[ωB97X-D3(BJ)] bimolecular oxidative-addition reaction between W(CO)5(g) and NH3(g) producing WH(NH2)(CO)5(g): ΔrS(298 K, 1 bar) = -134.0 J/(mol K), zero-point vibrational energy contribution to the heat of reaction = -4.4 kJ/mol
[rev-vdW-DF2//r²SCAN+rVV10] non-crystalline Al2O3 with 7.2 surface OH groups per square nanometer, reaction SiMe3(NEt2) → SiMe3* + NEt2* (SiMe3(NEt2) = (diethylamino)trimethylsilane), simulation cell cross-section 1.11 nm² (remark: not checked against measurements; one patch of a glass that a learned potential made; the slab has a lower form): ΔEr for forming the adsorbed products from the non-interacting reactants, with the surface annealed = -0.77 eV
[PBEsol] cation-deficient rocksalt AlN with 18.8% Hf and 6.25% compensating vacancies on the cation sublattice, unstressed, disorder represented by a single Al36Hf9N48 quasirandom cell (remark: the same calculation in r2SCAN+rVV10 missed its lab check): energy difference from the wurtzite phase, E − E_wurtzite = 73.7 meV per formula unit
[r²SCAN+rVV10] O-terminated TiN(111) with 1 ML O on the sites of the next N layer and H on 1/3 of the O atoms, simulation cell cross-section 0.93 nm²: work function = 3.53 eV
[r2SCAN] amorphous InGaZnO4 with a low mass density of 4.75 g cm⁻³, 12 O atoms (those within 4 Å of the defect) at an O vacancy holding one H (charge +1; as H on metal; the missing O was bonded to 1 In, 1 Ga and 1 Zn; nearest metals Zn at 1.8 Å, Ga at 2.2 Å, In at 2.2 Å, Ga at 3.2 Å and Zn at 3.7 Å) (remark: not checked against measurements; a learned potential made the glass; without the cell's charged background, about 0.2 eV higher per unit of positive charge): average initial-state O 1s BE shift vs. the same atoms in the defect-free cell = 0.20 eV
[DD-PBE0] STHs (O-O peroxide defect, q = +2) in a-In-Zn-O (In/Zn = 1/2), on atoms within a few Å of an O site at the top of the valence band, originally bonded to Zn at 1.91 Å, Zn at 2.00 Å, In at 2.11 Å, Zn at 2.40 Å (remark: a learned potential made the glass; not checked against measurements, and a related check on crystals missed; a single hole may be bound too weakly; one site in one model): defect correlation energy U_eff = -0.56 eV
[HSE06 at r²SCAN's lattice] 4H-SiC, oxygen-phosphorus pair (O_i–P_Si), 4H structure, charge state +1, defect point group C1 (remark: the defect has a further local mode, which wasn't calculated): bond length r(O–C) in the defect centre = 1.385 angstrom, average distance between the defect P atom and 4 neighboring C atoms = 1.801 angstrom
[r²SCAN+rVV10] clean iridium (111) surface, reaction Si2H6 → SiH3* + SiH3* (dissociative adsorption), periodic surface cell, 1.02 nm² (remark: other bonds change too): change in the product's energy relative to the separated reactants on including ZPE = -0.04 eV